Computed values

* rhombohedral As2 In5 N3 (11-20) surface (R-3m), 3.5 Å thick: DFT-r2SCAN mean nearest-neighbour distance 2.341 angstrom, slab thickness between the outermost nuclei 3.219 angstrom, minimum nearest-neighbour distance 2.191 angstrom
* triclinic magnesium gold fluoride MgAuF5 (P-1), V_Au⁰, 28-atom supercell, elemental reference states: WC (remark: doubtful: it includes the strain energy of another functional's geometry) E_form 5.57 eV